DFT results

Q: What does r2SCAN+U+rVV10 give for MgMn4Cr2O12 [C2]?
A: The local magnetic moment on Cr is 2.36 μB.

Q: What does r2SCAN shifted to the HSE06 gap give for RbLaMo2O8 [P4/nnc]?
A: The long-wavelength refractive index is 1.95, the clamped-ion dielectric permittivity ε(∞) is 3.80, the n at 589 nm is 1.99, the zero-frequency electronic birefringence Δn(0) is 0.031, the birefringence value (Δn) at λ = 589 nm is 0.034 and the Abbe number is 31.

Task: estimate the r2SCAN+U result for monoclinic VOF [P21/c].
Answer: local magnetic moment on V 1.51 μB and local magnetic moment on O -0.06 μB

Q: What does r2SCAN+U give for monoclinic K2Co3V2O8(OH)2 [C2/m]?
A: The highest spin moment in any atom-centred sphere is 2.59 μB.